* PbSiCS (R3m, No. 160): PBEsol+D3 calculated electronic band gap 0.46 eV
* (11-20)-oriented TaNbC2 surface (P-6m2, No. 187), 3.7 Å film: BLYP WF 3.44 eV
* (110)-oriented AuAlGa surface (F-43m, No. 216), 4.3 Å film: WC mean density of states in a window of roughly ±0.2 eV centred on E_F 0.460 states/eV per atom
* Al2AsSb (P3m1, No. 156): rSCAN calculated largest energy gap near the Fermi level 0.862 eV, calculated highest occupied to lowest unoccupied eigenvalue gap 0.862 eV